reaction AlH3(N(CH3)3)* → AlH3* + N(CH3)3* on Al-terminated Al3Ti(110) precovered with 3.6 CH3CH(CH3)O per nm², 1.4 nm² cell
functional: harmonic transition-state theory on rev-vdW-DF2
remark: this method missed its lab check on clean surfaces' barriers; the layer rearranges into a higher form than its reference, and a lower one may exist; the barrier may be far too high, as the top wasn't joined to the reactant; no saddle, as the path falls straight to the products; may be too fast, as any rise to the separated fragments isn't counted
log10(k$_{1}$/s⁻¹), forward step, T = 200 °C: 6.2
log10(k$_{1}$/s⁻¹), forward step, T = 300 °C: 7.4
log10(k$_{1}$/s⁻¹), forward step, T = 400 °C: 8.3
log10 γ (reaction probability per gas-phase collision with the surface, no blocking by the layer, 300 °C): -4.8

bare (10-10)-oriented AlN substrate, etch step CH2F2(g) → CH2 (on 1 N) + 2 F (each on 1 Al), with the surface's Al-N formed, and Al-N parted (CH2F2 breaking its C-F bond), 0.93 nm² cell
functional: transition-state theory on rev-vdW-DF2//r2SCAN+rVV10
remark: not checked against measurements; crowded by its periodic images
log10 reaction rate (s⁻¹ per free site, from gas, 1 Torr, 250 °C): 2.1
log10 reaction rate (s⁻¹ per free site, from gas, 1 Torr, 600 °C): 2.1
log₁₀[k(25 °C)/s⁻¹] for reaction from the adsorbed complex: 0.9
log₁₀[k(250 °C)/s⁻¹] for reaction from the adsorbed complex: 6.0
log₁₀[k(600 °C)/s⁻¹] for reaction from the adsorbed complex: 8.8

the aqueous cleavage of the Ga-N bond of GaF2(H2O)-NHGa(OH)2(H2O) (a cluster model of GaN) by HF with H3O⁺, 3 further explicit waters, etchant at 1 mol/L, its parts already together, a path on which the metal first binds the new group
functional: LC-ωPBE-D3(BJ)/SMD//B3LYP-D4
remark: this method missed its lab check; includes the metal's uptake of water; the metal may hold too few waters; forms with a further bridge, which can be much lower, were left out
ΔG(separated reactants → reactant complex) at 25 °C: -32.2 kJ mol⁻¹
ΔG‡(TS1) vs. separated reactants (Ga–F formation + H transfer, 25 °C): -24.5 kJ mol⁻¹
G(intermediate) − G(separated reactants) at 25 °C (bond intact, new non-aqua ligand on the metal): -40.1 kJ mol⁻¹
Gibbs energy of the Ga–N cleavage/H-transfer transition state TS2 at 25 °C relative to the reactants at infinite separation: 26.2 kJ mol⁻¹
free energy of the product complex with respect to the isolated reactants at 25 °C: -72.4 kJ mol⁻¹

nitrogen vacancy with an added hydrogen atom near the interface of HfO$_{2}$ deposited on GaN(0001), 1.5 Å into the GaN from interface 1, the Ga face, (0001), of GaN against HfO2
functional: HISS
remark: one site in one model; the defect moves or rebonds away from this site; includes a wider rearrangement of the stack; its depth differs with its charge; not checked against measurements
E$_{bind}$(H) (isolated-atom reference, exothermic positive, E$_{F}$ = E$_{CBM}$ of GaN): 1.97 eV

MoSi$_{2}$ (space group I4/mmm), one F atom captured by the Mo monovacancy
functional: RPBE on rescaled r2SCAN geometries
remark: not checked against measurements
base-10 logarithm of the number of vacancies per host atom needed to bind half of the fluorine atoms at 100 °C: -56.1
base-10 logarithm of the number of vacancies per host atom needed to bind half of the fluorine atoms at 400 °C: -31.1
base-10 logarithm of the number of vacancies per host atom needed to bind half of the fluorine atoms at 800 °C: -19.6

zircon-type HfO$_{4}$Si, Mn$_{Si}$, in the growth that favours it most, with chemical potentials relative to the elements of -4 eV for Mn and -7.1 eV for Si
functional: r2SCAN with HSE06 band edges
remark: not checked against measurements
formation energy in the +2 charge state with the Fermi level at the valence band maximum: -1.28 eV
formation energy in the +1 charge state with the Fermi level at the valence band maximum: -0.64 eV
formation energy in the 0 charge state with the Fermi level at the valence band maximum: 1.57 eV
formation energy in the -1 charge state with the Fermi level at the valence band maximum: 4.97 eV
formation energy in the -2 charge state with the Fermi level at the valence band maximum: 9.74 eV
defect formation enthalpy with the Fermi energy at midgap: 1.35 eV

the reaction MoCp2Cl2* + O* → MoCpCl2* + cyclo[CH(O)CHCHCHCH]* on Mo(110) precovered with 9.1 O per nm², 1.75 nm² cell
functional: rev-vdW-DF2
remark: this method missed its lab check on clean surfaces' barriers; the barrier may be far too high, as the path may not begin at the reactant's lowest pose; only an estimate, as no saddle converged
activation energy E$_{a}$ (reference: reactants adsorbed separately): 0.95 eV

NW (space group Pm-3m), one O atom captured by the W monovacancy, O next to 3 W, host N displaced off the lattice sites, including the vacancy's formation, O taken from O2 gas, removed W referred to the pure element
functional: PBEsol on rescaled r2SCAN geometries
remark: not checked against measurements
heat of solution without zero-point correction: 0.11 eV
solution energy including r2SCAN zero-point energy: 0.15 eV

4H-CSi, Al$_{Si}$-C$_{Si}$, 4H polytype, charge 0, spin 1/2, on the quasi-cubic site of Si and the quasi-cubic site of Si, about C1 symmetry
functional: r2SCAN on HSE06 geometries
summed spin population Σρ(Al): 0.04 electrons
summed spin population Σρ(C): 0.94 electrons
summed spin population Σρ(Si): 0.03 electrons

amorphous Si$_{2}$N$_{2}$O (NH$_{2}$: 1.7 nm⁻², OH: 3.4 nm⁻², NH: 3.4 nm⁻²), surface Si atom (bonded to O and 3 N, and to O of the adsorbate; 1.9 Å below the adsorbate-free surface's top heavy atom) beside intact adsorbed hexafluoroacetylacetone (enol), coverage 0.85 per nm²
functional: r2SCAN+rVV10
remark: one small patch, and a learned potential made the glass; the surface is metastable, as it has a lower form; at best metastable, as a reacted form is lower
d_Si-O: 1.64 Å
minimum Si–N bond length: 1.77 Å
longest Si–N bond: 1.93 Å
length of the Si-O bond to the adsorbed species: 1.81 Å

Si(110):H (1 H per top Si) + 0.8 HF/nm², recoil ejection of SiHF from the surface, kick along the outward normal to the group SiHF as a whole, which has 2 Si-Si bonds to the surface and whose Si lies 1.45 Å below the highest atom, 1.25 nm² cell at 0 K, one trajectory after a recoil of 6.557 eV
functional: r2SCAN molecular dynamics
z(10.3 fs) − z(0) for SiHF: 0.520 Å
z(22.3 fs) − z(0) for SiHF: 1.05 Å
z(35.8 fs) − z(0) for SiHF: 1.53 Å
z(55.3 fs) − z(0) for SiHF: 2.01 Å
z(86.8 fs) − z(0) for SiHF: 2.51 Å

Hf$_{0.5}$Zr$_{0.5}$O$_{2}$ in the polar orthorhombic Pca2_1 phase, clamped to the polar phase's (011) plane at -2% biaxial strain, in its own lowest orientation, one quasi-random Hf16Zr16O64 cell
functional: r2SCAN+rVV10
average Bader charge of Hf: 2.73 e
average Bader charge of Zr: 2.69 e
average Bader charge of O: -1.35 e

inward migration of N at the IrSi(011) surface with Si termination, axes b < a < c, the most weakly bound atom of an adsorbed layer of 5.1 N atoms/nm² (4 per cell), with the others left on the surface, from its most stable site up to 2.15 Å deep to that 2.15 to 4.3 Å deep
functional: BEEF-vdW on rescaled rev-vdW-DF2 geometries
remark: not checked against measurements; the layer reconstructs the surface, and other reconstructions may be lower; a whole plane shifted sideways, so it may depend on the slab's size; metastable, as a structure with another adatom moved lies lower
zero-point-exclusive overall barrier height: 1.66 eV

β-N$_{4}$Si$_{3}$ (space group P6$_{3}$/m), Cd$_{Si}$, charge -2, no free-carrier scattering, 1e20 defects/cm³
functional: HSE06 (partly with r2SCAN force constants) + T-matrix and Boltzmann transport
remark: the same calculation in r2SCAN missed its lab check on dopants that give free carriers; the defect's scattering is probably a little low; this method makes the pure crystal's conductivity far too high
mode-averaged phonon-defect scattering rate at 2 THz with only the interatomic force constants (IFCs) perturbed: 2.5 ns⁻¹
mode-averaged phonon-defect scattering rate at 3 THz with only the interatomic force constants (IFCs) perturbed: 41 ns⁻¹
mode-averaged phonon-defect scattering rate at 4 THz with only the interatomic force constants (IFCs) perturbed: 100 ns⁻¹
mode-averaged phonon-defect scattering rate at 6 THz with only the interatomic force constants (IFCs) perturbed: 300 ns⁻¹
mode-averaged phonon-defect scattering rate at 8 THz with only the interatomic force constants (IFCs) perturbed: 200 ns⁻¹
mode-averaged phonon-defect scattering rate at 12 THz with only the interatomic force constants (IFCs) perturbed: 150 ns⁻¹

amorphous ternary oxide containing indium and zinc in a mole ratio of 5 to 1, In atom (bonded to 5 O and 1 H; to 6 O without the defect; 1.90 Å from the defect) at an O vacancy holding one H (charge +1; as H on metal; the missing O was bonded to 2 In and 1 Zn; nearest metals Zn at 1.9 Å, In at 2.2 Å, In at 2.6 Å, Zn at 2.7 Å and In at 3.3 Å)
functional: r2SCAN
remark: such values missed their lab check, which had only other elements; a learned potential made the glass; includes a lasting rearrangement of the glass
¹¹⁵In nuclear quadrupole coupling constant (C_Q): -187 MHz
quadrupole asymmetry parameter η: 0.68

overall reaction Ni(CH$_{2}$CHCH$_{2}$)$_{2}$(g) + 12 N$_{2}$O(g) → Ni(s) + 6 CO$_{2}$(g) + 5 H$_{2}$(g) + 12 N$_{2}$(g)
functional: CCSD(T) with measured sublimation enthalpies
reaction enthalpy at 298 K: -36.85 eV